{"compound": "Co2AlSi", "space_group": "P4/mmm", "method": "r2SCAN", "electrons per atom (filled shells, Co 3d)": 8.1, "band centre from the Fermi level (filled shells, Co 3d) [eV]": -2.29, "electrons per atom (filled shells, Al 3p)": 2.3, "band centre from the Fermi level (filled shells, Al 3p) [eV]": -5.09, "electrons per atom (filled shells, Si 3p)": 2.9, "band centre from the Fermi level (filled shells, Si 3p) [eV]": -5.28}
{"compound": "CmCoH4", "space_group": "Cmcm", "method": "r2SCAN", "electrons per atom (filled shells, Cm 6d)": 2.1, "band centre from the valence band top (filled shells, Cm 6d) [eV]": -4.84, "electrons per atom (filled shells, Cm 5f)": 7.2, "band centre from the valence band top (filled shells, Cm 5f) [eV]": -3.76, "electrons per atom (filled shells, Co 3d)": 7.9, "band centre from the valence band top (filled shells, Co 3d) [eV]": -2.33}
{"compound": "BaLa2Ag2Sn2", "space_group": "R-3m", "method": "r2SCAN", "electrons per atom (filled shells, Ba 5p)": 6.0, "band centre from the Fermi level (filled shells, Ba 5p) [eV]": -14.47, "electrons per atom (filled shells, La 5d)": 2.4, "band centre from the Fermi level (filled shells, La 5d) [eV]": -2.44, "electrons per atom (filled shells, La 4f)": 0.2, "band centre from the Fermi level (filled shells, La 4f) [eV]": -1.82}
{"compound": "U2RhSi3", "space_group": "P6/mmm", "method": "r2SCAN", "electrons per atom (filled shells, Si 3p)": 2.7, "band centre from the Fermi level (filled shells, Si 3p) [eV]": -3.57}
{"compound": "SrSc2Ga4", "space_group": "Immm", "method": "r2SCAN", "electrons per atom (filled shells, Sc 3d)": 1.6, "band centre from the Fermi level (filled shells, Sc 3d) [eV]": -1.25, "electrons per atom (filled shells, Ga 4s)": 1.2, "band centre from the Fermi level (filled shells, Ga 4s) [eV]": -6.33, "electrons per atom (filled shells, Ga 4p)": 2.6, "band centre from the Fermi level (filled shells, Ga 4p) [eV]": -2.02}
{"compound": "Cu2InGaS4", "space_group": "I-42m", "method": "r2SCAN", "electrons per atom (filled shells, Cu 3d)": 9.8, "band centre from the valence band top (filled shells, Cu 3d) [eV]": -1.80, "electrons per atom (filled shells, In 5s)": 1.0, "band centre from the valence band top (filled shells, In 5s) [eV]": -7.25, "electrons per atom (filled shells, In 5p)": 1.5, "electrons per atom (filled shells, Ga 4s)": 1.0}
{"compound": "Rh3PtGa4", "space_group": "I4/mmm", "method": "r2SCAN", "electrons per atom (filled shells, Ga 4p)": 2.1, "band centre from the Fermi level (filled shells, Ga 4p) [eV]": -5.02}
{"compound": "Pt2Cm5O12", "space_group": "C2/m", "method": "r2SCAN", "electrons per atom (filled shells, Pt 5d)": 7.6, "band centre from the Fermi level (filled shells, Pt 5d) [eV]": -4.03, "electrons per atom (filled shells, Cm 6d)": 1.2, "band centre from the Fermi level (filled shells, Cm 6d) [eV]": -3.41, "electrons per atom (filled shells, Cm 5f)": 7.1, "band centre from the Fermi level (filled shells, Cm 5f) [eV]": -1.36}
{"compound": "GdMo2SbO9", "space_group": "C2/c", "method": "r2SCAN", "electrons per atom (filled shells, Gd 5d)": 1.1, "band centre from the valence band top (filled shells, Gd 5d) [eV]": -3.39, "electrons per atom (filled shells, Gd 4f)": 7.0, "band centre from the valence band top (filled shells, Gd 4f) [eV]": -2.63, "electrons per atom (filled shells, Mo 4d)": 3.4, "band centre from the valence band top (filled shells, Mo 4d) [eV]": -4.26}
{"compound": "K2Hf3OF12", "space_group": "R-3m", "method": "r2SCAN", "electrons per atom (filled shells, F 2p)": 5.6, "band centre from the valence band top (filled shells, F 2p) [eV]": -2.09}
{"compound": "KF·2H2O", "space_group": "Pmc2_1", "method": "r2SCAN+rVV10", "electrons per atom (filled shells, F 2p)": 5.7, "band centre from the valence band top (filled shells, F 2p) [eV]": -1.50}
{"compound": "β-copper monoselenide", "method": "r2SCAN+rVV10", "electrons per atom (filled shells, Cu 3d)": 9.7, "band centre from the Fermi level (filled shells, Cu 3d) [eV]": -2.45, "electrons per atom (filled shells, Se 4p)": 4.6, "band centre from the Fermi level (filled shells, Se 4p) [eV]": -3.70}
{"compound": "RbV3Cl12", "space_group": "P-3", "method": "r2SCAN+U+rVV10", "electrons per atom (filled shells, Rb 4p)": 6.0, "band centre from the Fermi level (filled shells, Rb 4p) [eV]": -10.25, "electrons per atom (filled shells, V 3d)": 3.4, "band centre from the Fermi level (filled shells, V 3d) [eV]": -3.23, "electrons per atom (filled shells, Cl 3p)": 5.4, "band centre from the Fermi level (filled shells, Cl 3p) [eV]": -3.30}
{"compound": "Ac2IrBr", "space_group": "R-3m", "method": "r2SCAN+rVV10", "electrons per atom (filled shells, Ac 6d)": 2.0, "band centre from the Fermi level (filled shells, Ac 6d) [eV]": -2.67, "electrons per atom (filled shells, Ac 5f)": 0.4, "band centre from the Fermi level (filled shells, Ac 5f) [eV]": -2.77, "electrons per atom (filled shells, Ir 5d)": 8.0, "band centre from the Fermi level (filled shells, Ir 5d) [eV]": -2.63}
{"compound": "Hf2WO4(PO4)2", "space_group": "Pbcn", "method": "r2SCAN", "electrons per atom (filled shells, Hf 5d)": 1.7, "band centre from the valence band top (filled shells, Hf 5d) [eV]": -3.70, "electrons per atom (filled shells, W 5d)": 3.1, "band centre from the valence band top (filled shells, W 5d) [eV]": -4.14, "electrons per atom (filled shells, P 3p)": 1.0, "band centre from the valence band top (filled shells, P 3p) [eV]": -4.93}
{"compound": "Nb2RhPd", "space_group": "P4/mmm", "method": "r2SCAN", "electrons per atom (filled shells, Nb 4d)": 4.2, "band centre from the Fermi level (filled shells, Nb 4d) [eV]": -2.32, "electrons per atom (filled shells, Rh 4d)": 8.2, "band centre from the Fermi level (filled shells, Rh 4d) [eV]": -2.90, "electrons per atom (filled shells, Pd 4d)": 9.1, "band centre from the Fermi level (filled shells, Pd 4d) [eV]": -3.88}
{"compound": "MoOSeCl7", "space_group": "P-1", "method": "r2SCAN+U+rVV10", "electrons per atom (filled shells, Cl 3p)": 5.2, "band centre from the valence band top (filled shells, Cl 3p) [eV]": -2.26}
{"compound": "ZnMnCr2F8", "space_group": "C2/m", "method": "r2SCAN+U", "electrons per atom (filled shells, F 2p)": 5.7, "band centre from the valence band top (filled shells, F 2p) [eV]": -6.32}
{"compound": "YPaGe2O8", "space_group": "I-4m2", "method": "r2SCAN", "electrons per atom (filled shells, Ge 4s)": 0.6, "band centre from the valence band top (filled shells, Ge 4s) [eV]": -6.49, "electrons per atom (filled shells, Ge 4p)": 0.9, "band centre from the valence band top (filled shells, Ge 4p) [eV]": -3.55, "electrons per atom (filled shells, O 2p)": 4.9, "band centre from the valence band top (filled shells, O 2p) [eV]": -1.86}
{"compound": "La5P4Te", "space_group": "Immm", "method": "r2SCAN+rVV10", "electrons per atom (filled shells, La 5d)": 2.0, "electrons per atom (filled shells, La 4f)": 0.2, "band centre from the Fermi level (filled shells, La 4f) [eV]": -2.07, "electrons per atom (filled shells, P 3p)": 3.9, "band centre from the Fermi level (filled shells, P 3p) [eV]": -2.26, "electrons per atom (filled shells, Te 5s)": 1.5}
{"compound": "C3H12N12O3", "space_group": "P-1", "method": "r2SCAN+rVV10", "electrons per atom (filled shells, N 2p)": 3.3, "band centre from the valence band top (filled shells, N 2p) [eV]": -4.54}
{"compound": "Ba2Cd", "space_group": "I4/mmm", "method": "r2SCAN+rVV10", "electrons per atom (filled shells, Ba 5p)": 6.0, "band centre from the Fermi level (filled shells, Ba 5p) [eV]": -14.41, "electrons per atom (filled shells, Cd 4d)": 10, "band centre from the Fermi level (filled shells, Cd 4d) [eV]": -8.87}
{"compound": "Li2Ac3Tl4", "space_group": "C2/m", "method": "r2SCAN", "electrons per atom (filled shells, Tl 6p)": 2.2, "band centre from the Fermi level (filled shells, Tl 6p) [eV]": -1.74}
{"compound": "VCoPd", "space_group": "C2/m", "method": "r2SCAN", "electrons per atom (filled shells, V 3d)": 3.9, "band centre from the Fermi level (filled shells, V 3d) [eV]": -2.26, "electrons per atom (filled shells, Co 3d)": 7.7, "band centre from the Fermi level (filled shells, Co 3d) [eV]": -2.75, "electrons per atom (filled shells, Pd 4d)": 9.2, "band centre from the Fermi level (filled shells, Pd 4d) [eV]": -3.75}
{"compound": "Ba5Mg2Sb5F", "space_group": "Cmcm", "method": "r2SCAN+rVV10", "electrons per atom (filled shells, F 2p)": 5.7, "band centre from the valence band top (filled shells, F 2p) [eV]": -5.93}
{"compound": "Lu3BC3", "space_group": "Cmcm", "method": "r2SCAN", "electrons per atom (filled shells, Lu 5d)": 1.9, "electrons per atom (filled shells, Lu 4f)": 14, "band centre from the Fermi level (filled shells, Lu 4f) [eV]": -4.18, "electrons per atom (filled shells, B 2p)": 2.3, "electrons per atom (filled shells, C 2p)": 3.4, "band centre from the Fermi level (filled shells, C 2p) [eV]": -2.91}
{"compound": "Mg6GaBi", "space_group": "Amm2", "method": "r2SCAN", "electrons per atom (filled shells, Bi 6p)": 4.3, "band centre from the Fermi level (filled shells, Bi 6p) [eV]": -3.48}
{"compound": "LaZrAl4", "space_group": "F-43m", "method": "r2SCAN", "electrons per atom (filled shells, La 5d)": 2.6, "band centre from the Fermi level (filled shells, La 5d) [eV]": -2.24, "electrons per atom (filled shells, La 4f)": 0.2, "band centre from the Fermi level (filled shells, La 4f) [eV]": -1.67, "electrons per atom (filled shells, Zr 4d)": 3.0, "band centre from the Fermi level (filled shells, Zr 4d) [eV]": -1.56}
{"compound": "CaScAu4Ga2", "space_group": "R-3m", "method": "r2SCAN", "electrons per atom (filled shells, Sc 3d)": 1.9, "band centre from the Fermi level (filled shells, Sc 3d) [eV]": -2.96, "electrons per atom (filled shells, Au 5d)": 9.6, "band centre from the Fermi level (filled shells, Au 5d) [eV]": -5.01, "electrons per atom (filled shells, Ga 4s)": 1.5, "band centre from the Fermi level (filled shells, Ga 4s) [eV]": -6.44}
{"compound": "In7SnBi2", "space_group": "P-1", "method": "r2SCAN+rVV10", "electrons per atom (filled shells, Sn 5p)": 2.3, "band centre from the Fermi level (filled shells, Sn 5p) [eV]": -2.94, "electrons per atom (filled shells, Bi 6s)": 1.8, "band centre from the Fermi level (filled shells, Bi 6s) [eV]": -10.76, "electrons per atom (filled shells, Bi 6p)": 3.1, "band centre from the Fermi level (filled shells, Bi 6p) [eV]": -2.79}
{"compound": "K2LaPuO6", "space_group": "Fm-3m", "method": "r2SCAN+U", "electrons per atom (filled shells, Pu 6d)": 1.7, "band centre from the valence band top (filled shells, Pu 6d) [eV]": -2.86, "electrons per atom (filled shells, Pu 5f)": 4.7, "band centre from the valence band top (filled shells, Pu 5f) [eV]": -1.68, "electrons per atom (filled shells, O 2p)": 4.6, "band centre from the valence band top (filled shells, O 2p) [eV]": -1.65}
{"compound": "V2RhPd8", "space_group": "C2/m", "method": "r2SCAN", "electrons per atom (filled shells, V 3d)": 3.7, "band centre from the Fermi level (filled shells, V 3d) [eV]": -2.09, "electrons per atom (filled shells, Rh 4d)": 8.3, "band centre from the Fermi level (filled shells, Rh 4d) [eV]": -2.10, "electrons per atom (filled shells, Pd 4d)": 9.3, "band centre from the Fermi level (filled shells, Pd 4d) [eV]": -3.12}